Q: What does DFT-PBEsol give for GeSb3 (space group R-3m) (remark: doubtful)?
A: The electronic density of states near the Fermi level (within about 0.4 eV) is 0.395 states/eV per atom and the enthalpy of mixing ΔH_mix with respect to pure R-3m antimony and R-3m germanium is 25.30 meV/atom.

Task: estimate the DFT-PBEsol result for CuInSiSe4 (space group I-4) (remark: doubtful).
Answer: mean high-frequency relative permittivity 9.034 and direction-averaged n(0) 3.006

Task: estimate the DFT-PBEsol result for Mg4SbAs7 (space group P1).
Answer: formation enthalpy -0.21 eV atom⁻¹

Task: estimate the DFT-r2SCAN result for In3Al2P5 (space group I-4m2) (-2% biaxial strain in the (001) plane).
Answer: out-of-plane strain normal to (001) 2.084 %

Task: estimate the PET-OMat-S+D3(BJ) (machine-learned potential) result for Li2ThSnSe4 (space group P2/m) (-1% biaxial strain in the (001) plane).
Answer: ΔE vs. the undeformed cell 1.218 meV/atom and avg. in-plane stress (+ = tension) -0.833 GPa

Q: What does DFT-r2SCAN give for CuSbTe2 (space group Pnma) (remark: without LO-TO splitting)?
A: The highest optical phonon frequency at Γ is 176 cm-1.

Task: estimate the DFT-r2SCAN result for Ti2HfNbC4 (space group P4mm).
Answer: formation enthalpy -0.97 eV atom⁻¹

Q: What does DFT (LDA) give for PtAuAg2 (space group P-6m2)?
A: The V/N is 15.8 Å³ per atom.

Q: What does BEEF-vdW give for HfTaCSb (space group P63mc)?
A: The V/N is 16.7 Å³ per atom.

Q: What does DFT-PBEsol give for In3GaP2Sb2 (space group C2) (+3% biaxial strain in the (100) plane, other dimensions held) (remark: without LO-TO splitting)?
A: The highest optical phonon frequency at Γ is 302 cm-1.

Q: What does mBEEF give for ZnTe (space group P3m1)?
A: The calculated direct gap Eg,dir is 1.841 eV.
Experimentally, ZnTe (F-43m) has a band gap of 2.26 eV (bulk).

Task: estimate the RPA@r2SCAN result for Ti2SiO (space group R3m).
Answer: formation enthalpy -1.41 eV atom⁻¹